DFT results

We ran HSE on an aluminum-for-boron substitution (site 1 of 2) in GaB$_{4}$P$_{5}$ [Imm2] (1 out of 12) and found that its ΔE$_{sub}$ is 0.41 eV.
When a niobium-for-hafnium substitution in hafnium ruthenium iron carbide (HfRu$_{2}$FeC) [P2/m] (1 out of 6) is calculated with HSE, the ΔE$_{sub}$ is 1.47 eV.
When Sn substituting for In (site 2 of 2) in In2Al5As5Sb2 [Cm] (1 in 6) is calculated with OFR2 (remark: doubtful: it includes the strain energy of another functional's geometry), the ΔE$_{sub}$ is 1.17 eV.
We ran r²SCAN+SOC on a tin-for-iridium substitution in NbIr intermetallic [P4/mmm] (1 out of 16) (remark: doubtful: it includes the strain energy of another functional's geometry) and found that its ΔE$_{sub}$ is 0.67 eV.
We ran SevenNet-l3i5+D3(BJ) (machine-learned potential) on a niobium-for-hafnium substitution (next to 4 Se and 2 Te) in ZrHf$_{3}$Se$_{5}$Te$_{3}$ [P1] (1 out of 6) and found that its ΔE$_{sub}$ is 1.83 eV.
When a molybdenum-for-niobium substitution in Nb$_{2}$Ni intermetallic [I4/mcm] (1 out of 16) is calculated with MACE-MPA-0 (machine-learned potential), the ΔE$_{sub}$ is 0.35 eV.
When Sb substituting for Te (3-fold site) in Sn2Ge2Se3Te [Pm] (1 in 4) is calculated with HSE (remark: doubtful: it includes the strain energy of another functional's geometry), the ΔE$_{sub}$ is 1.26 eV.
We ran AM05 on a molybdenum-for-palladium substitution in B2 AlPd [Pm$\bar{3}$m] (1 out of 16) (remark: doubtful: it includes the strain energy of another functional's geometry) and found that its ΔE$_{sub}$ is 1.66 eV.
We ran PET-OMat-S+D3(BJ) (machine-learned potential) on a gallium-for-cadmium substitution (next to 4 Te) in ordered CdS$_{0.25}$Te$_{0.75}$ [Pmm2] (1 out of 16) and found that its ΔE$_{sub}$ is 0.34 eV.
When a hafnium-for-tantalum substitution (12-fold site) in tantalum boride (Ta$_{3}$B$_{2}$) [P4/mbm] (1 out of 24) is calculated with r²SCAN, the ΔE$_{sub}$ is 0.82 eV.
When an antimony-for-arsenic substitution (next to 1 As and 3 Pd) in iridium palladium arsenide (IrPd$_{3}$As$_{8}$) [R$\bar{3}$] (1 out of 16) is calculated with r²SCAN+rVV10+SOC (remark: doubtful: it includes the strain energy of another functional's geometry), the ΔE$_{sub}$ is 0.24 eV.
We ran rev-vdW-DF2 on an arsenic-for-tellurium substitution (next to 1 In and 2 Sc) in scandium indium telluride (ScInTe$_{3}$) [Cc] (1 out of 18) and found that its ΔE$_{sub}$ is 1.27 eV.